Within r2SCAN+rVV10, HfBeBi (space group P4/nmm, no. 129) is found to have a volumetric mass density of 10.89 g/cc, an energy relative to the most stable decomposition products of 618 meV atom⁻¹, a cohesive energy of the solid of 4.04 eV atom⁻¹ and a total DOS at the Fermi energy of 0.49 per eV per atom.
Within r²SCAN, Zr3Co2In3 (space group P-62m, no. 189) is found to have a volumetric mass density of 8.01 g/cc, an energy relative to the most stable decomposition products of -3 meV atom⁻¹, a cohesive energy of the solid of 4.61 eV atom⁻¹ and a total DOS at the Fermi energy of 0.50 per eV per atom.
Ta6W5Ru (space group Immm, no. 71) was studied in r²SCAN, where its volumetric mass density equals 17.55 g/cc, its energy relative to the most stable decomposition products equals 2 meV atom⁻¹, its cohesive energy of the solid equals 8.01 eV atom⁻¹ and its total DOS at the Fermi energy equals 0.48 per eV per atom.
D019 ZrNi3 (space group P63/mmc) was studied in r²SCAN, where its volumetric mass density equals 8.66 g/cc, its energy relative to the most stable decomposition products equals -31 meV atom⁻¹, its cohesive energy of the solid equals 5.33 eV atom⁻¹ and its total DOS at the Fermi energy equals 0.32 per eV per atom. Measurements on it find a density of 8.3 g/cm³.
Within r²SCAN, Cs3Ta(O2)4 (space group I-42m, no. 121) is found to have a volumetric mass density of 5.13 g/cc, an energy relative to the most stable decomposition products of 102 meV atom⁻¹ and a cohesive energy of the solid of 4.30 eV atom⁻¹.
Within r2SCAN+rVV10, Ta4Nb4Ru (space group R3, no. 146) is found to have a volumetric mass density of 12.77 g/cc, an energy relative to the most stable decomposition products of 39 meV atom⁻¹, a cohesive energy of the solid of 7.59 eV atom⁻¹ and a total DOS at the Fermi energy of 0.92 per eV per atom.
Within r²SCAN, BaMg9Cd2 (space group I4_1/amd, no. 141) is found to have a volumetric mass density of 3.22 g/cc, an energy relative to the most stable decomposition products of -20 meV atom⁻¹, a cohesive energy of the solid of 1.77 eV atom⁻¹ and a total DOS at the Fermi energy of 0.32 per eV per atom.
Within r²SCAN, TiTa6Nb2 (space group P-3m1, no. 164) is found to have a volumetric mass density of 13.61 g/cc, an energy relative to the most stable decomposition products of 24 meV atom⁻¹, a cohesive energy of the solid of 7.19 eV atom⁻¹ and a total DOS at the Fermi energy of 1.26 per eV per atom.
Within r²SCAN, YCu3Ru4O12 (space group Im-3, no. 204) is found to have a volumetric mass density of 7.10 g/cc, an energy relative to the most stable decomposition products of 51 meV atom⁻¹, a cohesive energy of the solid of 5.11 eV atom⁻¹ and a total DOS at the Fermi energy of 0.39 per eV per atom.
Within r²SCAN, RhTaO4 (space group I4_1md, no. 109) is found to have a volumetric mass density of 8.58 g/cc, an energy relative to the most stable decomposition products of 12 meV atom⁻¹ and a cohesive energy of the solid of 6.28 eV atom⁻¹.
Nb2Co3Ga2 (space group R3m, no. 160) was studied in GGA-PBEsol, where its volumetric mass density equals 8.70 g/cc, its energy relative to the most stable decomposition products equals 9 meV atom⁻¹ and its total DOS at the Fermi energy equals 0.89 per eV per atom.
Within r²SCAN, Na6ZnSn2 (space group C2/m, no. 12) is found to have a volumetric mass density of 2.92 g/cc, an energy relative to the most stable decomposition products of -7 meV atom⁻¹ and a cohesive energy of the solid of 1.83 eV atom⁻¹.
Within vdW-DF-cx, Hg8In (space group C2/m, no. 12) is found to have a volumetric mass density of 12.99 g/cc, an energy relative to the most stable decomposition products of 2 meV atom⁻¹ and a total DOS at the Fermi energy of 0.28 per eV per atom.
Within r²SCAN, Sc5Ge2 (space group C2/c) is found to have a volumetric mass density of 4.03 g/cc, an energy relative to the most stable decomposition products of 59 meV atom⁻¹, a cohesive energy of the solid of 4.63 eV atom⁻¹ and a total DOS at the Fermi energy of 0.58 per eV per atom.
Cu13Al3 (space group P4/mmm, no. 123) was studied in r²SCAN, where its volumetric mass density equals 7.90 g/cc, its energy relative to the most stable decomposition products equals 11 meV atom⁻¹, its cohesive energy of the solid equals 3.98 eV atom⁻¹ and its total DOS at the Fermi energy equals 0.28 per eV per atom.
Within r2SCAN+rVV10, ordered InAs0.75P0.25 (space group P-43m, no. 215) is found to have a volumetric mass density of 5.41 g/cc, an energy relative to the most stable decomposition products of 3 meV atom⁻¹ and a cohesive energy of the solid of 3.27 eV atom⁻¹.
TbFeAl (space group Amm2) was studied in r²SCAN, where its volumetric mass density equals 7.23 g/cc, its energy relative to the most stable decomposition products equals 50 meV atom⁻¹ and its total DOS at the Fermi energy equals 0.61 per eV per atom.
Within r²SCAN, Pt5AlP (space group P4/mmm, no. 123) is found to have a volumetric mass density of 16.40 g/cc, an energy relative to the most stable decomposition products of -31 meV atom⁻¹, a cohesive energy of the solid of 5.72 eV atom⁻¹ and a total DOS at the Fermi energy of 0.12 per eV per atom.
Within r²SCAN, NiRhSn4 (space group P4/mmm) is found to have a volumetric mass density of 8.54 g/cc, an energy relative to the most stable decomposition products of -2 meV atom⁻¹, a cohesive energy of the solid of 4.13 eV atom⁻¹ and a total DOS at the Fermi energy of 0.38 per eV per atom.
BaSr4O5 (space group R-3m) was studied in r2SCAN+rVV10, where its volumetric mass density equals 5.32 g/cc, its energy relative to the most stable decomposition products equals 14 meV atom⁻¹ and its cohesive energy of the solid equals 5.41 eV atom⁻¹.
Sc3Pd4Ge4 (space group Immm, no. 71) was studied in r2SCAN+rVV10, where its volumetric mass density equals 7.59 g/cc, its energy relative to the most stable decomposition products equals 10 meV atom⁻¹, its cohesive energy of the solid equals 5.12 eV atom⁻¹ and its total DOS at the Fermi energy equals 0.53 per eV per atom.
Within r²SCAN, Zr3Pd4Ge4 (space group Immm, no. 71) is found to have a volumetric mass density of 8.77 g/cc, an energy relative to the most stable decomposition products of 51 meV atom⁻¹, a cohesive energy of the solid of 5.26 eV atom⁻¹ and a total DOS at the Fermi energy of 0.22 per eV per atom.
CaAlTaO5 (space group C2/c) was studied in r²SCAN, where its volumetric mass density equals 5.41 g/cc, its energy relative to the most stable decomposition products equals 7 meV atom⁻¹ and its cohesive energy of the solid equals 6.80 eV atom⁻¹.
Rb2BaO2 (space group P2_1/c, no. 14) was studied in r2SCAN+rVV10, where its volumetric mass density equals 4.51 g/cc, its energy relative to the most stable decomposition products equals 33 meV atom⁻¹ and its cohesive energy of the solid equals 3.69 eV atom⁻¹.
Cu2HgSnTeSe3 (space group Cm, no. 8) was studied in r2SCAN+rVV10, where its volumetric mass density equals 6.58 g/cc, its energy relative to the most stable decomposition products equals 30 meV atom⁻¹, its cohesive energy of the solid equals 3.16 eV atom⁻¹ and its total DOS at the Fermi energy equals 0.02 per eV per atom.
Within r2SCAN+U+rVV10, CrTaO5 (space group P4/n) is found to have a volumetric mass density of 5.88 g/cc, an energy relative to the most stable decomposition products of 113 meV atom⁻¹ and a total DOS at the Fermi energy of 0.31 per eV per atom.
Within r²SCAN, Zr3WN6 (space group Iba2, no. 45) is found to have a volumetric mass density of 7.09 g/cc and a cohesive energy of the solid of 6.77 eV atom⁻¹.
ZrTe4 (space group P2_1/m, no. 11) was studied in optB86b-vdW, where its volumetric mass density equals 6.08 g/cc and its energy relative to the most stable decomposition products equals 27 meV atom⁻¹.
Mn3Co8Si5 (space group Pm-3m) was studied in r²SCAN, where its volumetric mass density equals 7.46 g/cc, its energy relative to the most stable decomposition products equals 5 meV atom⁻¹, its cohesive energy of the solid equals 4.91 eV atom⁻¹ and its total DOS at the Fermi energy equals 0.19 per eV per atom.
SrAlGeF (space group P4/nmm) was studied in r²SCAN, where its volumetric mass density equals 4.32 g/cc, its energy relative to the most stable decomposition products equals -5 meV atom⁻¹, its cohesive energy of the solid equals 4.44 eV atom⁻¹ and its total DOS at the Fermi energy equals 0.06 per eV per atom.
RbGaI3 (space group P2_1/c, no. 14) was studied in r²SCAN, where its volumetric mass density equals 3.94 g/cc, its energy relative to the most stable decomposition products equals -35 meV atom⁻¹ and its cohesive energy of the solid equals 2.56 eV atom⁻¹.
Within r2SCAN+U, La4MgMo2O12 (space group P-1) is found to have a volumetric mass density of 6.66 g/cc and an energy relative to the most stable decomposition products of 21 meV atom⁻¹.